Computed values

crystal & system & theory & remark & ionisation energy [eV] \\
\hline
GeSb$_{2}$SeTe$_{3}$ & 2D slab, uniaxially strained in-plane by +2.4%, normal to a shortest lattice vector & PBE0@PBE & doubtful & 6.22 \\
Zr$_{2}$HfS$_{6}$ & 2D slab, uniaxially strained in-plane by +3%, normal to a shortest lattice vector & DFT (PBEsol) & - & 6.33 \\
PbSO$_{4}$ & 2D slab & PW91 & - & 6.81 \\
GeSe & 2D slab, under an in-plane biaxial strain of +2.25% & HSEsol & - & 5.42 \\
Cd$_{2}$SbI & 2D slab & DFT (PBE) & doubtful & 4.03 \\
Bi$_{2}$Se$_{2}$Te & 2D slab, under an in-plane biaxial strain of +0.8% & RPBE+D3 & - & 5.91 \\
SnSe$_{2}$ & 2D slab, under an in-plane biaxial strain of +6% & DFT (PBEsol) & - & 6.43 \\
ZrHfO$_{3}$Te & 2D slab & MS2 & doubtful & 5.28 \\
ordered W$_{0.5}$Mo$_{0.5}$Te$_{2}$ & 2D slab, under an in-plane biaxial strain of +1.2% & HSE03 & - & 5.05 \\
GeSSe & 2D slab, under an in-plane biaxial strain of +1.5% & hybrid DFT (HSE06) & doubtful & 6.73 \\
SnYSbS$_{4}$ & 2D slab & DFT (PBEsol) & doubtful & 5.60 \\
BiSbTe$_{3}$ & 2D slab & r2SCAN+D3(BJ) & doubtful & 5.31 \\
CaH$_{2}$O$_{2}$ & 2D slab & PW91 & - & 4.98 \\
SnZnSSe & sheet, on the lattice of SnCdSSe & DFT (PBE) & doubtful & 5.38 \\
InS & sheet, +1.6% uniaxial strain in its plane, at right angles to a shortest lattice vector, other dimensions held & DFT (PBE) & - & 6.30 \\
Hf3S5Te & sheet, +1.5% biaxial strain in its plane & DFT (PBE) & - & 5.99 \\
ordered InTe$_{0.5}$Se$_{0.5}$ & 2D slab & HSE06@PBE & doubtful & 5.66 \\
HfSeTe & sheet, +4.8% biaxial strain in its plane & DFT (PBE) & doubtful & 5.11 \\
Pt$_{3}$HfSe$_{8}$ & 2D slab, under an in-plane biaxial strain of +2.4% & DFT (PBE) & - & 5.66 \\
Sn2Ge2SeTe3 & sheet, +0.8% biaxial strain in its plane & DFT (LDA) & doubtful & 4.29 \\
MoS$_{3}$ & 2D slab & DFT (r2SCAN) & doubtful: the cells may differ in a second way, such as a distortion that only some of them made, so their differences needn't come from the stated change & 6.82 \\
ordered ZrS$_{1.5}$Se$_{0.5}$ & 2D slab & DFT (PBEsol) & - & 6.02 \\
ZrS$_{2}$ & 2D slab, uniaxial ε = +1.5% along the shortest lattice translation & WC & - & 6.38 \\
Sb$_{2}$S$_{3}$ & 2D slab & DFT (LDA) & - & 5.55 \\
SnTiS$_{4}$ & 2D slab, under an in-plane biaxial strain of -2% & hybrid DFT (HSE06) & - & 6.80 \\
SnHf$_{2}$S$_{3}$Se$_{3}$ & 2D slab, under an in-plane biaxial strain of +3% & HSE06@PBE & - & 6.71 \\
Ga$_{6}$TeSe$_{3}$S$_{2}$ & 2D slab & HSE06@PBE & doubtful & 6.38 \\
Bi$_{2}$SrTe$_{4}$ & 2D slab & vdW-DF-C09 & - & 5.63 \\
SnSb2Te4 & sheet & DFT (r2SCAN) & - & 4.99 \\
ordered W$_{0.25}$Mo$_{0.75}$S$_{0.25}$Se$_{1.75}$ & 2D slab, under an in-plane biaxial strain of +2% & LAK & doubtful & 5.64 \\
ZrSSe & 2D slab & HSE06@PBE & doubtful & 6.19 \\
ordered Ge$_{0.5}$Sn$_{0.5}$SSe & 2D slab & hybrid DFT (HSE06) & - & 6.49 \\